DFT results

Task: estimate the VASP (HSE06 single points, Freysoldt) result for threefold vacancy beside Mg in HfO2 at Δμ(O) = −3 eV.
Answer: energy depth of the first captured electron 1.29 eV, U_eff 0.719 eV and binding energy 1.87 eV